HSE06 on r²SCAN geometries run on InGaZnO4 in a low-density amorphous state at 5.24 g/cm³, Ga atom (bonded to 4 O; 3.69 Å from the defect) at an O vacancy (charge +2; the missing O was bonded to 2 Ga and 2 Zn; nearest metals Zn at 1.8 Å, Zn at 2.5 Å, Ga at 2.5 Å, Ga at 2.6 Å and Zn at 3.5 Å) (remark: such values missed their lab check; a learned potential made the glass; includes a lasting rearrangement of the glass; the sign means little, as η is near 1) finished: quadrupole interaction constant C_Q of the ⁷¹Ga nucleus = 15.4 MHz